Computed values

formula & space group & case & functional & result \\
\hline
BaIn2Te4 & #97 & - & G0W0 from r2SCAN (with r2SCAN's spin-orbit coupling added) & theoretical least direct gap by G0W0 with spin-orbit coupling 2.25 eV; theoretical excess of the least direct gap over the band gap by G0W0 with spin-orbit coupling 0.52 eV \\
Sc2Zr2Tl2C3 & #164 & - & r²SCAN & net moment 0.0 μB per atom \\
Pb2O3 & #14 & - & r²SCAN & electronic permittivity by r2SCAN 6.52 \\
Ti6GeSi & P-4 & (210) surface & r²SCAN & surface energy 1.9 J/m² \\